Hf2TiIrO8 (Cmm2) / SevenNet-0 (machine-learned potential) / shear modulus (Hill average): 75.23 GPa / Young's modulus (Hill average): 201.8 GPa / Poisson's ratio (Hill average): 0.341 / longitudinal speed of sound in a polycrystal: 6.077 km/s / transverse speed of sound in a polycrystal: 2.986 km/s / elastic Debye temperature: 437.4 K
Mg4Ca3 (P63/m) / rMS-RPBEl (remark: doubtful: it includes the strain energy of another functional's geometry) / energy of formation: 0.0 eV/atom
Pb3SSeTe (P21/m), (110) surface, 7.7 Å film / r2SCAN+rVV10 (remark: doubtful: it includes the strain energy of another functional's geometry) / surface energy: 0.3 J/m2
AlInSrTe4 (P4/nbm) / DFT-r2SCAN / mean electron mass: 0.24 m_e
strontium iodide (R-3m), atomically thin sheet, 2 monolayers / rVV10 / ionization energy: 6.8 eV
AgH2SO5 (P-1), neutral Ag-site vacancy (site 1 of 2), pure-element reservoirs, 36-atom supercell / PET-OMat-S (machine-learned potential) / defect formation energy: 1.5 eV
SnCu4GeTe6 (Cm) / BEEF-vdW / density of states within about 0.4 eV of the Fermi level: 0.291 states/eV per atom / energy of mixing from Cu2SnTe3 and Cu2GeTe3 in the Cm structure: 2.177 meV/atom
GaAl3Mg2O8 (Cm) / DFT-r2SCAN / hole mass (harmonic mean over directions): 2.418 m_e / highest zone-centre vibration of the computed cell: 766.4 cm⁻¹ / energy of mixing from MgAl2O4 and MgGa2O4 in the R3m structure: 13.73 meV/atom
Ag3La5 (P4/mmm), (110) surface plane, film thickness 8.0 Å / DFT-PBEsol / work function: 2.9 eV
ZnO (R3m), (11-20) surface, 4.8 Å film / HISS / ionization energy: 7.3 eV; vs observed: ZnO (P63mc): ionisation energy = 7.4 eV
Nb4VO12 (P1) / DFT-r2SCAN / largest spin moment on one atom: 0.799 μB
Ru2MoZr3Si3 (Cm), Nb-for-Zr substitution (site 1 of 2), 1 in every 9 substituted / DFT-PBEsol / density of states within about 0.4 eV of the Fermi level: 0.401 states/eV per atom
La4Se3S (Pm-3m) / DFT-r2SCAN / density of states within about 0.4 eV of the Fermi level: 0.540 states/eV per atom / highest zone-centre vibration of the computed cell: 209.9 cm⁻¹ / energy of mixing from LaS and LaSe in the Fm-3m structure: 14.05 meV/atom
In2CuSe3Cl (Cm) / r2SCAN+D3(BJ)-ATM (remark: doubtful) / hole mass (harmonic mean over directions): 1.099 m_e
aluminum chloride (R-3) / r2SCAN+D3(BJ) / density: 2.529 g/cm³ / mean distance to the nearest neighbour: 2.317 Å / lattice constant a: 5.907 Å / lattice constant c: 17.38 Å / mean distance from Al to its 6 nearest neighbours: 2.317 Å; vs observed: AlCl3 (C2/m): density = 2.4 g/cm³ (293 K, from specific gravity)
AlGaSc2N4 (I-4), neutral interstitial N, pure-element reservoirs, 32-atom supercell / DFT (LDA) (remark: doubtful: it includes the strain energy of another functional's geometry) / defect formation energy: 1.7 eV
BiSnAg2Au2 (I4mm), neutral Bi-site vacancy, pure-element reservoirs, 30-atom supercell / DFT-PBEsol / defect formation energy: 1.3 eV
Ta2ZrHfTe8 (P-3m1), neutral interstitial Te, pure-element reservoirs, 36-atom supercell / HSE06+D3(BJ) (remark: doubtful: it includes the strain energy of another functional's geometry) / defect formation energy: 0.6 eV
AuKS3 (C2/c), (001) surface plane, film thickness 6.9 Å / DFT-PBEsol / electron affinity: 3.1 eV
NbS (P-3m1), Pb substituting for Nb, 1 in 18 / rMS-RPBEl (remark: doubtful: it includes the strain energy of another functional's geometry) / substitution energy: 3.6 eV
PdRb2F6 (Fm-3m), (111) surface plane, film thickness 14.8 Å / BEEF-vdW / electron affinity: 4.8 eV
Hf8Ga2C3N3 (P-3m1), neutral N vacancy (site 2 of 2), 48-atom cell / DFT-HSE06 / density of states within about 0.4 eV of the Fermi level: 0.237 states/eV per atom
Bi2AgPtO6 (R3), neutral N interstitial, pure-element reservoirs, 30-atom supercell / DFT-HSE06 (remark: doubtful: it includes the strain energy of another functional's geometry) / defect formation energy: 2.6 eV
NiAs-type titanium monoselenide / DFT-HSE06 / density of states within about 0.2 eV of the Fermi level: 0.442 states/eV per atom / mean Fermi velocity: 3.199 10⁵ m/s
1T-TaS2 (P-3m1), I substituting for S, 25% I / r2SCAN+rVV10 / density of states within about 0.4 eV of the Fermi level: 0.514 states/eV per atom
platinum silicide, (110)-oriented film, thickness ~8 Å, Ge replacing the outermost Si atoms / DFT-HSE06 / work function: 4.7 eV
InAu3Sc4 (R-3m) / DFT-r2SCAN / lattice constant a: 4.840 Å / lattice constant c: 23.75 Å
Ta2Zr2Mg5 (Immm) / DFT-PBEsol / energy of formation: 0.1 eV/atom
HfSnGe2O8 (Imm2), (010) surface, 9.9 Å film / DFT-HSE06 / surface energy: 1.0 J/m2
Ag2KSbSe4 (I-42m), neutral Se-site vacancy, pure-element reservoirs, 32-atom supercell / DFT-r2SCAN / defect formation energy: 0.5 eV
Cu2BaSi (P63/mmc), (10-10) surface plane, film thickness 10.7 Å / HSE12s / work function: 2.7 eV
Ag2Te3Mo3O16 (C2), neutral O-site vacancy (site 3 of 8), pure-element reservoirs, 24-atom supercell / DFT-HSE06 (remark: doubtful: it includes the strain energy of another functional's geometry) / defect formation energy: 2.3 eV